Computed values

Within r2SCAN, ordered K$_2$Na$_{0.5}$Li$_{0.5}$BP$_2$ [Cm, no. 8] is found to have a median optical transition energy of 4.582 eV.